Simulation summary

Compound; Space group; Case; Functional; Result; experiment
Ag₂WSe₄; I4̄2m, #121; -; r²SCAN+rVV10; "theoretical density 6.38 g/cm^3; formation energy with respect to competing phases 94 meV per atom; cohesive energy Ec 3.88 eV per atom"; -
TiCuBe₁₂; Fm3̄c, #226; -; r²SCAN+rVV10; "theoretical density 2.88 g/cm^3; formation energy with respect to competing phases 104 meV per atom; cohesive energy Ec 4.05 eV per atom; density of states at the Fermi energy 0.28 per eV per atom"; -
CuCrO4; Cmcm; -; r²SCAN; "theoretical density 4.28 g/cm^3; cohesive energy Ec 4.56 eV per atom"; -
Cs₂MnPdCl₆; P4/mmm, #123; -; r²SCAN+U+rVV10; "theoretical density 4.17 g/cm^3; formation energy with respect to competing phases 15 meV per atom; density of states at the Fermi energy 0.08 per eV per atom"; -
double perovskite cesium silver indium bromide; Fm3̄m, #225; -; r²SCAN+rVV10; "theoretical density 4.88 g/cm^3; formation energy with respect to competing phases -3 meV per atom; cohesive energy Ec 3.00 eV per atom"; -
Pb₇Th₃Si₆O₂₅; P3, #143; -; r²SCAN; "theoretical density 7.37 g/cm^3; cohesive energy Ec 6.00 eV per atom"; -
GaGeTe; R-3m; -; rev-vdW-DF2; "theoretical density 5.28 g/cm^3; formation energy with respect to competing phases 2 meV per atom"; density 5.3 g/cm³ (rhombohedral, directly measured, below X-ray density)
Na₂MgPb; P6₃/mmc, #194; -; r²SCAN; "theoretical density 4.05 g/cm^3; cohesive energy Ec 1.92 eV per atom; density of states at the Fermi energy 0.02 per eV per atom"; -
Li₂Y₂HgTeSe₄; P3m1, #156; -; r²SCAN+D4; theoretical density 5.49 g/cm^3; -
Cs₂NiH₆Kr; Fm3̄m, #225; ISPIN = 1; r²SCAN+rVV10; "theoretical density 3.89 g/cm^3; cohesive energy Ec 2.31 eV per atom"; -
CeNiCl₆; R3̄, #148; -; r²SCAN+U; "theoretical density 3.38 g/cm^3; formation energy with respect to competing phases 60 meV per atom"; -
Y2SiS; R-3m; -; r²SCAN+rVV10; "theoretical density 4.27 g/cm^3; formation energy with respect to competing phases 59 meV per atom; cohesive energy Ec 5.75 eV per atom; density of states at the Fermi energy 0.21 per eV per atom"; -